DFT results

In4Ga2As5Sb (space group P1), neutral In vacancy (site 1 of 4), 24-atom cell, from the pure elements by r2SCAN (remark: doubtful) => defect formation enthalpy ΔHf 3.59 eV
Ti₃Fe (space group Cmcm, orthorhombic), neutral Fe self-interstitial, Fe-rich limit, 24-atom supercell by r2SCAN => defect formation enthalpy ΔHf 1.55 eV
Sn₄S₅Te₃ (space group P3m1, trigonal), neutral S monovacancy (site 3 of 5), 36-atom cell, chemical potentials of the pure elements by PET-OMat-S (machine-learned potential) (remark: doubtful: it includes the strain energy of another functional's geometry) => defect formation enthalpy ΔHf 1.66 eV
GaAl₃N₂As₂ (space group P3m1, trigonal), neutral As monovacancy (next to 4 Al), 32-atom cell, chemical potentials of the pure elements by HSE06 (remark: doubtful: it includes the strain energy of another functional's geometry) => defect formation enthalpy ΔHf 2.06 eV
Ca₂Pt₄AuSn₃ (space group P4̄m2, tetragonal), neutral Ca-on-Sn antisite (5-fold site), 30-atom cell, chemical potentials of the pure elements by MACE-MPA-0 (machine-learned potential) => defect formation enthalpy ΔHf 0.53 eV
Ti₃Ta₂NbRu₆ (space group P4mm, tetragonal), neutral Nb-on-Ti antisite (site 1 of 3), 24-atom cell, chemical potentials of the pure elements by HSE06 (remark: doubtful: it includes the strain energy of another functional's geometry) => defect formation enthalpy ΔHf 1.55 eV
Ag₂CdGeS₄ (space group I4̄2m, tetragonal), neutral Ag monovacancy, 32-atom cell, chemical potentials of the pure elements by r2SCAN => defect formation enthalpy ΔHf 1.00 eV
WMoS₂Te₂, neutral S-on-Te antisite (next to 2 Mo and 1 W) in a sheet, 36-atom cell, chemical potentials of the pure elements by PET-OMat-S (machine-learned potential) => defect formation enthalpy ΔHf -1.26 eV